DFT results

Q: What does the study of a defect (r2SCAN, against HSE06's band edges) give for interstitial H in CsLi2Cl3 (space group Pbcn)?
A: The defect formation energy E_f (EF at midgap, most favorable chemical potentials) is 2.19 eV.

Q: What does the study of a defect (r2SCAN, against HSE06's band edges) give for interstitial H in AgCu2SbSe4 (space group I-42m)?
A: The defect formation energy E_f (EF at midgap, most favorable chemical potentials) is 1.22 eV.

Task: estimate the the study of a defect (r2SCAN, against HSE06's band edges) result for Ge on the P site (Ge_{P}) in BeSnP2 (space group I-42d, tetragonal).
Answer: defect formation energy E_f (EF at midgap, most favorable chemical potentials) 1.21 eV

Q: What does the study of a defect (r2SCAN+rVV10, against HSE06's band edges) give for Zn in an interstitial position (Zn_{i}) in MgHgSeS (space group R3m, rhombohedral)?
A: The defect formation energy E_f (EF at midgap, most favorable chemical potentials) is 1.02 eV and the formation energy of the interstitial with the Fermi level at midgap, referenced to the pure element is -0.13 eV.

Q: What does the study of a defect (r2SCAN, against HSE06's band edges) give for Mg on In's site in In2AlP3 (space group I-4m2)?
A: The defect formation energy E_f (EF at midgap, most favorable chemical potentials) is 0.29 eV and the formation energy of the defect on its preferred site (Fermi level at midgap, most favourable chemical potentials) is 0.29 eV.

Q: What does the study of a defect (r2SCAN, against HSE06's band edges) give for Co on Ga's site in Ga2SiS (space group I-42d)?
A: The defect formation energy E_f (EF at midgap, most favorable chemical potentials) is 2.36 eV.

Q: What does the study of a defect (r2SCAN, against HSE06's band edges) give for N on S's site in In4GeS4 (space group Pa-3)?
A: The defect formation energy E_f (EF at midgap, most favorable chemical potentials) is 2.24 eV.

Task: estimate the the study of a defect (r2SCAN, against HSE06's band edges) result for O in an interstitial position (O_{i}) in AlSiCN (space group P3m1, trigonal).
Answer: defect formation energy E_f (EF at midgap, most favorable chemical potentials) 4.55 eV and formation energy of the interstitial with the Fermi level at midgap, referenced to the pure element 0.01 eV

Task: estimate the the study of a defect (r2SCAN, against HSE06's band edges) result for As on the Si site (As_{Si}) in sinoite (disilicon dinitride oxide).
Answer: defect formation energy E_f (EF at midgap, most favorable chemical potentials) 4.40 eV

Q: What does the study of a defect (r2SCAN, against HSE06's band edges) give for Pd on the Al site (Pd_{Al}) in GaAl2P3 (space group Cc, monoclinic)?
A: The defect formation energy E_f (EF at midgap, most favorable chemical potentials) is 2.49 eV and the formation energy of the defect on its preferred site (Fermi level at midgap, most favourable chemical potentials) is 2.49 eV.

Q: What does the study of a defect (r2SCAN+rVV10, against HSE06's band edges) give for C on the O site (C_{O}) in Cs2PbO2 (space group P-1, triclinic)?
A: The defect formation energy E_f (EF at midgap, most favorable chemical potentials) is 5.14 eV.

Task: estimate the the study of a defect (r2SCAN, against HSE06's band edges, with one trapped carrier's self-interaction removed) result for In on the Ti site (In_{Ti}) in Zn2Ti3O8 (space group P63mc, hexagonal).
Answer: defect formation energy E_f (EF at midgap, most favorable chemical potentials) 1.09 eV

Task: estimate the the study of a defect (r2SCAN, against HSE06's band edges) result for Sn on the Sc site (Sn_{Sc}) in Ba5Sc6O14 (space group Cmc21, orthorhombic).
Answer: defect formation energy E_f (EF at midgap, most favorable chemical potentials) 0.16 eV

Q: What does the study of a defect (r2SCAN+rVV10, against HSE06's band edges) give for Sc on Ti's site in Pb2Ti3O8 (space group C2/m)?
A: The defect formation energy E_f (EF at midgap, most favorable chemical potentials) is -0.23 eV and the formation energy of the defect on its preferred site (Fermi level at midgap, most favourable chemical potentials) is -0.23 eV.

Q: What does the study of a defect (r2SCAN+rVV10, against HSE06's band edges) give for interstitial Ag in PbSnTe2 (space group P4/mmm)?
A: The defect formation energy E_f (EF at midgap, most favorable chemical potentials) is 1.03 eV and the formation energy of the interstitial with the Fermi level at midgap, referenced to the pure element is 1.03 eV.

Task: estimate the the study of a defect (r2SCAN+rVV10, against HSE06's band edges) result for Ag on the As site (Ag_{As}) in GeAs4Te7 (space group P-3m1, trigonal).
Answer: defect formation energy E_f (EF at midgap, most favorable chemical potentials) -0.34 eV

Task: estimate the the study of a defect (r2SCAN, against HSE06's band edges) result for interstitial Ni in La3SnO6 (space group R-3).
Answer: defect formation energy E_f (EF at midgap, most favorable chemical potentials) 1.29 eV and formation energy of the interstitial with the Fermi level at midgap, referenced to the pure element 0.87 eV

Task: estimate the the study of a defect (r2SCAN, against HSE06's band edges) result for Bi on the Sn site (Bi_{Sn}) in Be2SnSiAs4 (space group I-4, tetragonal).
Answer: defect formation energy E_f (EF at midgap, most favorable chemical potentials) 1.21 eV and formation energy of the defect on its preferred site (Fermi level at midgap, most favourable chemical potentials) 1.21 eV

Q: What does the study of a defect (r2SCAN+rVV10, against HSE06's band edges) give for Ag on the Zn site (Ag_{Zn}) in MgZnTe2 (space group P-4m2, tetragonal)?
A: The defect formation energy E_f (EF at midgap, most favorable chemical potentials) is 0.10 eV.

Task: estimate the the study of a defect (r2SCAN, against HSE06's band edges) result for C on the P site (C_{P}) in BeSiAsP (space group Cc, monoclinic).
Answer: defect formation energy E_f (EF at midgap, most favorable chemical potentials) 1.50 eV

Task: estimate the the study of a defect (r2SCAN, against HSE06's band edges, with one trapped carrier's self-interaction removed) result for a Mg interstitial (Mg_{i}) in magnesium orthogermanate (space group Fd-3m, cubic).
Answer: defect formation energy E_f (EF at midgap, most favorable chemical potentials) 3.55 eV and formation energy of the interstitial with the Fermi level at midgap, referenced to the pure element 0.64 eV

Task: estimate the the study of a defect (r2SCAN+rVV10, against HSE06's band edges) result for H in an interstitial position (H_{i}) in Ag2InGaTe2Se2 (space group C2, monoclinic).
Answer: defect formation energy E_f (EF at midgap, most favorable chemical potentials) 1.40 eV

Task: estimate the the study of a defect (r2SCAN, against HSE06's band edges) result for Fe in an interstitial position (Fe_{i}) in Al2SiTe (space group I-42d, tetragonal).
Answer: defect formation energy E_f (EF at midgap, most favorable chemical potentials) 2.69 eV and formation energy of the interstitial with the Fermi level at midgap, referenced to the pure element 1.70 eV

Task: estimate the the study of a defect (r2SCAN, against HSE06's band edges, with one trapped carrier's self-interaction removed) result for Cu on the Zn site (Cu_{Zn}) in 2H-zinc(II) selenide.
Answer: defect formation energy E_f (EF at midgap, most favorable chemical potentials) 0.13 eV